Computed values

Q: What does HSE06+D3 give for C2N2O6Se2 [C2/c] (in the unit cell of C2N2O6S2)?
A: The calculated E_gap is 4.92 eV.

Task: estimate the vdW-DF3-opt2 result for Zn2LaAuTe4 [P2/m] (at p = 4 GPa).
Answer: calculated E_gap 0.00 eV

Q: What does HSE06 give for USbBi [P4/nmm] (+2.4% biaxial strain in the (001) plane)?
A: The calculated E_gap is 0.00 eV.

Task: estimate the PBEsol+DMFT result for MoWGe2Si2 [C2/m] (at p = 2.5 GPa).
Answer: calculated E_gap 0.00 eV

Q: What does HSE06 give for LuNi2Ge2 [I4/mmm]?
A: The calculated E_gap is 0.00 eV.

Q: What does SG4 give for Mo [Im-3m] (under uniaxial strain of -1.2% in the [001] direction)?
A: The calculated E_gap is 0.00 eV.
When unstrained Mo (Im-3m) is measured, the band gap is 0 eV (a metal, no gap).

Task: estimate the r²SCAN0 result for SnB2ZrO6 [R-3].
Answer: calculated E_gap 5.64 eV

Task: estimate the HSE06 result for Sr2Ga2Bi [Cmmm].
Answer: calculated E_gap 0.00 eV

Q: What does HSE06+D3(BJ) give for C17H22B10 [P-1]?
A: The calculated E_gap is 2.64 eV.

Q: What does vdW-DF2 give for TaSn3S2Se6 [P3m1]?
A: The calculated E_gap is 0.00 eV.

Q: What does WC give for UPd2Sn3 [P6/mmm] (remark: not the ground state)?
A: The calculated E_gap is 0.00 eV.

Q: What does rev-vdW-DF2 give for CrPd2O6 [C2/m] (spins antiparallel between neighbouring (010) planes)?
A: The calculated E_gap is 0.00 eV.

Q: What does HISS give for Y3IrAl3SnGe [P-6] (under uniaxial strain of -0.75% in the [11-20] direction)?
A: The calculated E_gap is 0.00 eV.

Task: estimate the HSE06 result for CuGaTeS [Cc] ((001) plane strained biaxially by -2%).
Answer: calculated E_gap 1.79 eV

Task: estimate the HSEsol result for In3Ga5P7Sb [Pm].
Answer: calculated E_gap 0.23 eV

Task: estimate the HSE06 result for Pd2CrTe4 [C2/m] (spins up-down-up-down).
Answer: calculated E_gap 0.00 eV